Simulation summary

Calculations on CdMgTe₂ (space group P-4m2) (light: lamp, lifetime: 1, gap: G0W0, bands: semilocal) with a photovoltaic cell's simulation (drift-diffusion, with G0W0's gap and AMSET on r2SCAN's bands) yield a η_cell under lamp irradiation of 4.8 %, a Voc (lamp illumination) of 1.52 V, a Jsc/Pin under the lamp of 37 mA/W and a PV cell fill factor in lamplight of 85 %.
With a photovoltaic cell's simulation (drift-diffusion, with HSE06's gap and AMSET on r2SCAN's bands), we obtain for CdAs₂ (cadmium diarsenide) (space group I4₁22) a η_cell under lamp irradiation of 1.44 %, a PV cell fill factor in lamplight of 38 %, a Jsc/Pin under the lamp of 391 mA/W and a Voc (lamp illumination) of 0.10 V.
With a photovoltaic cell's simulation (drift-diffusion, with HSE06's gap and AMSET on r2SCAN's bands), we obtain for ZnBaOSe (space group P6₃mc) a η_cell under lamp irradiation of 0.233 %, a PV cell fill factor in lamplight of 84 %, a Jsc/Pin under the lamp of 1 mA/W and a Voc (lamp illumination) of 1.84 V.
Calculations on orthorhombic ZnSnN2 (space group Pna21) (light: lamp, lifetime: 1, gap: HSE06, bands: semilocal, electron mobility: 590, hole mobility: 22) with a photovoltaic cell's simulation (drift-diffusion from r2SCAN+rVV10 and HSE06, with an input set by hand) (remark: with an input set by hand) yield a η_cell under lamp irradiation of 17.9 %, a Voc (lamp illumination) of 0.54 V, a Jsc/Pin under the lamp of 458 mA/W and a PV cell fill factor in lamplight of 72 %.
With a photovoltaic cell's simulation (drift-diffusion, with HSE06's gap and AMSET on r2SCAN's bands), we obtain for ZnCd₂Se₃ (space group Imm2) a η_cell under lamp irradiation of 25.6 %, a PV cell fill factor in lamplight of 76 %, a Jsc/Pin under the lamp of 460 mA/W and a Voc (lamp illumination) of 0.73 V.
With a photovoltaic cell's simulation (drift-diffusion, with HSE06's gap and AMSET on r2SCAN's bands), we obtain for chalcopyrite magnesium silicon arsenide (space group I-42d) a η_cell under lamp irradiation of 3.1 %, a PV cell fill factor in lamplight of 71 %, a Jsc/Pin under the lamp of 65 mA/W and a Voc (lamp illumination) of 0.67 V.
Calculations on Ba3Si2As4 (space group C2/c) with a photovoltaic cell's simulation (drift-diffusion, with HSE06's gap and AMSET on r2SCAN's bands) yield a η_cell under lamp irradiation of 13.02 %, a PV cell fill factor in lamplight of 67 %, a Jsc/Pin under the lamp of 457 mA/W and a Voc (lamp illumination) of 0.43 V.
Calculations on Mo₃WSe₈ (space group P-6m2) with a photovoltaic cell's simulation (drift-diffusion, with HSE06's gap and AMSET on r2SCAN's bands) yield a η_cell under lamp irradiation of 13.4 %, a PV cell fill factor in lamplight of 68 %, a Jsc/Pin under the lamp of 446 mA/W and a Voc (lamp illumination) of 0.44 V.
Calculations on Au₂SrSe₂ (space group I4₁/amd) with a photovoltaic cell's simulation (drift-diffusion, with HSE06's gap and AMSET on r2SCAN's bands) yield a η_cell under lamp irradiation of 5.06 %, a PV cell fill factor in lamplight of 77 %, a Jsc/Pin under the lamp of 64 mA/W and a Voc (lamp illumination) of 1.02 V.